| Compound | Symmetry | Case | Method | Remark | Result | measured |
|---|---|---|---|---|---|---|
| magnesium metasilicate (MgSiO3) | C2/m | - | PBEsol | - | calculated band gap 4.54 eV | MgSiO3 (enstatite, Pbca): band gap 8.8 eV (300 K, normal-incidence specular reflectance) |
| Bi3SbTe6 | Pm | sheet, 3 layers | LDA | doubtful | electron affinity 4.79 eV | - |
| calcium strontium fluoride (CaSrF4) | R-3m | lutetium replacing calcium, 1 out of 4 | PBE | doubtful | net spin moment of the cell 0.000 μB; largest spin moment on one atom 0.000 μB | - |
| L12 LaSn3 | Pm-3m | (111) surface, 13.7 Å film | revPBE | doubtful: it includes the strain energy of another functional's geometry | surface energy 0.40 J/m2 | - |